DFT results

When Ti3In in Pm-3m is calculated with DFT-r2SCAN, the net magnetization is 1.16 Bohr magnetons per atom.